Computed values

Within HSE06, tetragonal V2CoIrSi2 in P-4m2 (+2% uniaxial strain along [110], other dimensions held) is found to have a calculated smallest direct gap of 1.289 eV, a total energy per atom referenced to zero strain of 5.474 meV atom⁻¹ and a uniaxial normal stress (compression negative) of 6.214 GPa. Within DD-r2SCANH, rhombohedral Be2Zn3S3Te2 in R3m (+1.8% shear strain between [0001] and [1-100]) is found to have a calculated smallest direct gap of 1.943 eV. Ge2H6Cl5SeTa in Cmc21 was studied in rVV10, where its calculated smallest direct gap equals 2.308 eV. Within r2SCANh, monoclinic ordered Sr2Mg0.5Zn0.5Sb2 in Cm (+1.5% biaxial strain in the (001) plane) is found to have a calculated smallest direct gap of 1.413 eV. Within LAK, Ca2HfTiO6 in I4/m (+2.4% uniaxial strain along [100]) is found to have a calculated smallest direct gap of 3.586 eV. Within ωB97X, trigonal AuAgCl6 in P312 (at 1.5 GPa) (remark: doubtful) is found to have a calculated smallest direct gap of 5.505 eV. Within evGW@r2SCAN, cubic Cs2SnF6 in Fm-3m is found to have a calculated smallest direct gap of 11.43 eV. Within TASK, H3Se2 in P1 is found to have a calculated smallest direct gap of 3.953 eV.